ThHSI (R3m); r²SCAN+rVV10 shifted to the HSE06 gap; direct-transition absorption onset at α = 1 × 10⁴ cm⁻¹ 4.27 eV; calculated absorption threshold measured from the band-gap energy 0.17 eV; direct-transition absorption onset at α = 10 × 10⁴ cm⁻¹ 4.38 eV; direct contribution to the absorption coefficient at 589 nm 0.00 per μm; ideal solar cell efficiency for a 0.5 μm thick absorber with direct absorption only 0.0 %
cesium lithium titanium fluoride CsLiTiF$_{6}$ (Pbcn); r²SCAN shifted to the HSE06 gap; direct-transition absorption onset at α = 1 × 10⁴ cm⁻¹ 7.18 eV; calculated absorption threshold measured from the band-gap energy 0.04 eV; direct-transition absorption onset at α = 10 × 10⁴ cm⁻¹ 7.49 eV; direct contribution to the absorption coefficient at 589 nm 0.00 per μm; ideal solar cell efficiency for a 0.5 μm thick absorber with direct absorption only 0.0 %
C$_{10}$H$_{9}$NO$_{5}$S (P$\bar{1}$); r²SCAN+rVV10 shifted to the HSE06 gap; direct-transition absorption onset at α = 1 × 10⁴ cm⁻¹ 4.73 eV; calculated absorption threshold measured from the band-gap energy 0.01 eV; direct-transition absorption onset at α = 10 × 10⁴ cm⁻¹ 5.03 eV; direct contribution to the absorption coefficient at 589 nm 0.00 per μm; ideal solar cell efficiency for a 0.5 μm thick absorber with direct absorption only 0.0 %
lanthanum aluminum oxide La$_{4}$Al$_{2}$O$_{9}$ (P2$_{1}$/c); r²SCAN shifted to the HSE06 gap; direct-transition absorption onset at α = 1 × 10⁴ cm⁻¹ 6.11 eV; calculated absorption threshold measured from the band-gap energy 0.26 eV; direct-transition absorption onset at α = 10 × 10⁴ cm⁻¹ 6.44 eV; direct contribution to the absorption coefficient at 589 nm 0.00 per μm; ideal solar cell efficiency for a 0.5 μm thick absorber with direct absorption only 0.0 %